Simulation summary

We ran HSE06@PBE on TlTaS3 (010) (space group Pnma, No. 62) (3.5 Å film) and found that its electron affinity χ is 4.55 eV.

We ran HSE06@PBE on neutral V_Se in PbCdSSe (space group R3m, No. 160) (28-atom cell) and found that its theoretical max. energy gap near EF is 0.954 eV and its theoretical HOMO-LUMO energy gap ΔEHL is 0.954 eV.

We ran MACE-MPA-0+D3(BJ) (machine-learned potential) on neutral V_O (3-fold site) in SnSiO4 (space group Cmmm, No. 65) (under +0.8% of biaxial strain in the (001) plane ({001} on the underlying tetragonal axes), 24-atom cell, from the pure elements) and found that its formation energy E_f is 4.58 eV.

When RuCoZnGe (110) (space group F-43m, No. 216) (6.2 Å film) is calculated with DFT-PBE, the electron work function is 4.44 eV.

We ran PET-OMat-S (machine-learned potential) on In4GaSb5 (space group Imm2, No. 44) and found that its formation energy from the elements is -0.11 eV per atom.

When SrAlSnH (11-20) (space group P3m1, No. 156) (6.7 Å film) is calculated with DFT (r2SCAN), the height difference between the highest and lowest nuclei in the film is 6.307 Å and the smallest interatomic separation is 1.657 Å.

We ran DFT-PBE on Ru2PAs (010) (space group Pmc21, No. 26) (13.0 Å film) and found that its electronic DOS in a window of about ±0.2 eV centered on the Fermi energy is 0.509 states/eV per atom.

We ran DFT (LDA) on Al2PAs (11-20) (space group R3m, No. 160) (3.9 Å film) and found that its ionisation energy is 6.00 eV.

When Bi_W (site 2 of 2) in TaW2MoSe8 (space group P3m1, No. 156) (25% Bi) is calculated with r2SCAN+rVV10, the electronic DOS in a window of about ±0.4 eV centered on the Fermi energy is 0.268 states/eV per atom.

When P_N (next to 3 Ti and 3 Zr) in HfZrTiN3 (space group P3m1, No. 156) (1 in 12) is calculated with LAK (remark: doubtful: it includes the strain energy of another functional's geometry), the substitution energy E_sub is 2.96 eV.

In experiments on NiSi2 (Fm-3m), the formation enthalpy is -94.2 kJ/mol (298 K). We ran DFT-PBEsol on NiSi2 (space group P-3m1, No. 164) and found that its formation energy from the elements is -0.23 eV per atom.

When P substituting for C in rock-salt TaC (space group Fm-3m) (1 in 16) is calculated with PET-OMat-S (machine-learned potential), the substitution energy E_sub is 1.71 eV.

When Hf5C2N3 (space group I4/mmm) is calculated with DFT-PBEsol, the V/N is 11.7 Å³ per atom.

We ran DFT-PBE on Li2GaAlO4 (space group C2221) and found that its formation energy from the elements is -2.36 eV per atom.

We ran PW91 on PtNiSi (space group P3m1, No. 156) and found that its electronic DOS in a window of about ±0.2 eV centered on the Fermi energy is 0.391 states/eV per atom.

When a 2D form of HfPtS4 (space group C2/m, No. 12) (1 layer) is calculated with PET-OMat-S+D3(BJ) (machine-learned potential), the cleavage energy is 0.45 J m-2.

When Be6TeSe5 (space group Cm, No. 8) is calculated with GFN1-xTB (tight binding), the Hill shear modulus is 66.38 GPa, the Hill Young's modulus EH is 158.6 GPa, the ω_max(Γ) of the simulation cell is 676.7 1/cm, the E_mix (ref. BeSe and BeTe, both F-43m) is 23.20 meV atom⁻¹, the Poisson's ratio (Hill) is 0.195 and the polycrystalline longitudinal sound velocity is 6.249 km s⁻¹.

We ran DFT (r2SCAN) on Ti5CN4 (space group C2/m, No. 12) and found that its cell parameter a is 9.992 Å, its unit-cell edge length b is 3.008 Å and its cell parameter along the c axis is 7.380 Å.

We ran DFT-PBE on Pb4TeS3 (space group Pm-3m, No. 221) (remark: doubtful: the cell and its end members may not have kept one structure) and found that its E_mix (ref. PbS and PbTe, both Fm-3m) is 70.13 meV atom⁻¹.

We ran DFT-PBEsol on Al_In in Zr2InC MAX phase (1 in 8) and found that its electronic DOS in a window of about ±0.4 eV centered on the Fermi energy is 0.337 states/eV per atom.

When a 2D form of CaBiS2F (space group P4/nmm, No. 129) (2 layers) is calculated with HSE03, the electron affinity χ is 4.34 eV.

We ran PBE+D3(BJ) on a sheet of Bi2Sb2Se3Te3 (space group Cm) (1 layer) (remark: doubtful) and found that its ionisation energy is 5.58 eV.

When Pt_Ni in NiCuAl2 (space group P4/mmm, No. 123) (12.5% Pt) is calculated with DFT-PBEsol, the electronic DOS in a window of about ±0.4 eV centered on the Fermi energy is 0.241 states/eV per atom.

When Al3InGa2P3As3 (space group Cm, No. 8) is calculated with DFT-PBEsol, the average distance from Ga to its 4 nearest neighbors is 2.398 Å and the average distance from In to its 4 nearest neighbors is 2.561 Å.